| Crystal | System | Theory | Remark | Mean chain tilt from the substrate normal [deg] |
|---|---|---|---|---|
| bare Ti(0001) | ordered monolayer of the carboxylic acid C5H10O2 (R-COOH → RCOO* + ½ H2, R = butyl), 5.39 molecules per nm², 2 per cell | rev-vdW-DF2 | this kind of calculation missed its lab check; r2SCAN+rVV10's magnetism here may be an artefact; such tilts were far too large; a carboxylate has bent over, and binds through its carbon too; without spin, though the layer may be magnetic | 37 |